DFT results

When an O atom (neighbours Ga at 1.89 Å (which has 4 O), Zn at 1.96 Å (4 O), Zn at 2.07 Å (4 O), In at 2.38 Å (3 O); 3.18 Å from the defect) at an O vacancy (charge 0; the missing O was bonded to 2 In and 2 Zn; nearest metals In at 1.6 Å, Zn at 1.8 Å, In at 2.3 Å, Zn at 2.5 Å and Zn at 3.4 Å) in amorphous mixed oxide of indium, gallium and zinc in the atomic proportions 2:1:3 is calculated with HSE06 on r2SCAN geometries (remark: such values missed their lab check; a learned potential made the glass; the sign means little, as η is near 1), the quadrupole coupling C_Q of ¹⁷O is -1.85 MHz and the field-gradient asymmetry η is 0.99.
We ran HSE06 on r2SCAN geometries on an O atom (bonded to 2 In and 1 Ga at 1.83 to 2.09 Å) in amorphous mixed oxide of indium, gallium and zinc in the atomic proportions 3:1:1 (undefected host, quenched structure no. 7) (remark: such values missed their lab check; a learned potential made the glass) and found that its quadrupole coupling C_Q of ¹⁷O is 5.77 MHz.
We ran HSE06 on r2SCAN geometries on an O atom (bonded to 1 In and 3 Ga; 3.38 Å from the defect) at an O vacancy holding two H (charge 0; as two H on metals; the missing O was bonded to 3 In and 1 Ga; nearest metals In at 1.9 Å, In at 2.1 Å, Ga at 2.4 Å, In at 2.5 Å and In at 3.9 Å) in amorphous In-Ga-O with In:Ga = 1:1 (remark: such values missed their lab check; a learned potential made the glass) and found that its quadrupole coupling C_Q of ¹⁷O is 3.61 MHz.
When an O atom (bonded to 3 In and 1 Ga; to 4 In without the defect; 2.27 Å from the defect) at an O vacancy holding two H (charge 0; as two H on metals; the missing O was bonded to 2 Ga and 1 Zn; nearest metals Ga at 1.6 Å, Ga at 2.1 Å, Zn at 2.1 Å, Ga at 3.2 Å and In at 3.5 Å) in amorphous mixed oxide of indium, gallium and zinc in the atomic proportions 10:1:1 is calculated with r2SCAN (remark: such values missed their lab check; a learned potential made the glass; includes a lasting rearrangement of the glass), the quadrupole coupling C_Q of ¹⁷O is -2.73 MHz and the field-gradient asymmetry η is 0.06.
We ran HSE06 on r2SCAN geometries on an O atom (bonded to 1 In and 3 Zn; 2.93 Å from the defect) at an O vacancy holding two H (charge 0; as two H on metals; the missing O was bonded to 2 In and 2 Zn; nearest metals Zn at 2.1 Å, Zn at 2.1 Å, In at 2.2 Å, In at 2.8 Å and Zn at 3.2 Å) in amorphous In-Zn-O with In:Zn = 1:5 (remark: such values missed their lab check; a learned potential made the glass) and found that its quadrupole coupling C_Q of ¹⁷O is -3.48 MHz.
When an O atom (bonded to 1 In and 3 Zn; 3.81 Å from the defect) at interstitial H (charge +1; as a hydroxyl; nearest metals Zn at 2.4 Å, Zn at 2.4 Å, In at 2.6 Å, Ga at 2.7 Å and In at 2.9 Å) in amorphous mixed oxide of indium, gallium and zinc in the atomic proportions 5:1:6 is calculated with LAK on r2SCAN geometries (remark: such values missed their lab check; a learned potential made the glass), the quadrupole coupling C_Q of ¹⁷O is 1.76 MHz.
We ran HSE06 on r2SCAN geometries on an O atom (bonded to 1 In, 1 Ga and 2 Zn; 3.06 Å from the defect) at interstitial H (charge -1; as H on metal; nearest metals Zn at 1.7 Å, Ga at 2.0 Å, Zn at 2.0 Å, Ga at 3.1 Å and Zn at 3.2 Å) in amorphous mixed oxide of indium, gallium and zinc in the atomic proportions 2:1:2 (remark: such values missed their lab check; a learned potential made the glass; usually not the lowest form at this charge) and found that its quadrupole coupling C_Q of ¹⁷O is 2.63 MHz.
When an O atom (bonded to 1 Ga and 3 Zn; 2.83 Å from the defect) at an O vacancy holding one H (charge -1; as H on metal; the missing O was bonded to 2 Ga and 2 Zn; nearest metals Zn at 1.8 Å, Zn at 2.2 Å, Ga at 2.7 Å, Ga at 3.1 Å and Ga at 3.4 Å) in amorphous mixed oxide of indium, gallium and zinc in the atomic proportions 1:3:6 is calculated with r2SCAN (remark: such values missed their lab check; a learned potential made the glass; it may ionize in a larger cell; metals trap two of the electrons, and in HSE06 such forms are almost never as stable as charge +1; the sign means little, as η is near 1), the quadrupole coupling C_Q of ¹⁷O is -2.18 MHz and the field-gradient asymmetry η is 0.90.
We ran r2SCAN on an O atom (bonded to 3 In and 1 Ga; 3.71 Å from the defect) at an O vacancy holding one H (charge +1; as H on metal; the missing O was bonded to 1 In, 2 Ga and 1 Zn; nearest metals Ga at 1.8 Å, In at 2.3 Å, Ga at 2.8 Å, Zn at 2.9 Å and Zn at 3.2 Å) in amorphous In-Ga-Zn oxide (In:Ga:Zn = 1:4:1) (remark: such values missed their lab check; a learned potential made the glass) and found that its quadrupole coupling C_Q of ¹⁷O is 3.17 MHz and its field-gradient asymmetry η is 0.21.
We ran HSE06 on r2SCAN geometries on an O atom (bonded to 1 In and 3 Ga; 3.96 Å from the defect) at interstitial H (charge +1; as a hydroxyl; nearest metals Ga at 2.3 Å, Ga at 2.6 Å, In at 2.6 Å, In at 3.0 Å and Ga at 3.0 Å) in amorphous mixed oxide of indium, gallium and zinc in the atomic proportions 2:3:1 (remark: such values missed their lab check; a learned potential made the glass) and found that its quadrupole coupling C_Q of ¹⁷O is 2.36 MHz.
When an O atom (bonded to 3 In and 1 Ga; 3.18 Å from the defect) at an O vacancy (charge +2; the missing O was bonded to 3 In; nearest metals In at 2.4 Å, In at 2.6 Å, In at 2.8 Å, In at 2.8 Å and Ga at 2.9 Å) in amorphous In-Ga-O with In:Ga = 3:1 is calculated with r2SCAN (remark: such values missed their lab check; a learned potential made the glass), the quadrupole coupling C_Q of ¹⁷O is 3.86 MHz and the field-gradient asymmetry η is 0.06.
We ran LAK on r2SCAN geometries on an O atom (bonded to 2 In and 1 Ga; 2.96 Å from the defect) at interstitial H (charge -1; as a hydroxyl; nearest metals Ga at 2.4 Å, Ga at 2.4 Å, Ga at 2.5 Å, Ga at 2.7 Å and In at 2.9 Å) in amorphous In-Ga-O with In:Ga = 1:2 (remark: such values missed their lab check; a learned potential made the glass; metals trap two of the electrons, and in HSE06 such forms are almost never as stable as charge +1; includes a lasting rearrangement of the glass) and found that its quadrupole coupling C_Q of ¹⁷O is 5.22 MHz.